According to r²SCAN molecular dynamics, the recoil ejection of H from the surface of Si(111), with one H on each top Si atom, then modified (added H: 3.5 per nm²) (kick along the outward normal to the H atom, which has 1 H-Si bond to the surface and is outermost, 1.15 nm² cell at 0 K, one trajectory after a recoil of 4.112 eV) has a H restoring force (t = 1.98 fs) of 2.53 eV/Å, a H restoring force (t = 4.35 fs) of 2.63 eV/Å, a H restoring force (t = 7.54 fs) of 1.30 eV/Å, a H restoring force (t = 11.76 fs) of 0.63 eV/Å and a H restoring force (t = 18.93 fs) of 0.22 eV/Å.